Computed values

Tl$_{2}$ZnSnS$_{4}$ (I$\bar{4}$2m) / DFT-HSE06 / min[E$_{CB2}$(k) − E$_{CB1}$(k)] for k near the CBM (HSE06, up to 5 eV): 2.13 eV